DFT results

At the HSE06 level, NiLa4LiO8(131) (space group Cmmm, no. 65) (terminated by a half layer of O, with 2 La beneath, from the bulk band edges) shows an ionization energy of 6.33 eV. According to r2SCAN with HSE06 band edges, a Co dopant on a Zn site (Co_{Zn}) in GaZnAsS (space group R3m, no. 160) (under the most favorable growth conditions for the defect) (remark: further charges may be stable) has a formation energy with Fermi level in mid gap of 0.19 eV.